Computed values

Formula	System	Functional	Remark	BE(Mo 3d5/2) relative to the Fermi edge with single-line experimental calibration [eV]	XPS chemical shift of Mo 3d5/2 from the substrate component [eV]	Mo 3d5/2 core-level shift excluding final-state screening, relative to the same line of the substrate [eV]	Final-state relaxation term in BE(Mo 3d5/2) − BE(substrate Mo 3d5/2) [eV]
uncovered (110) face of molybdenum	surface Mo atom (bonded to 10 Mo, and to As of the adsorbate; level with the adsorbate-free surface's top heavy atom; one of 2 alike) beside reacted AsH3 (split into As (on Mo) and 3 × H (on Mo)), adsorbed at an areal density of 0.89/nm²	r2SCAN ΔSCF on r2SCAN+rVV10 geometries	its lab check passed, but had no case like this; other products may be lower	227.75	-0.15	-0.09	-0.06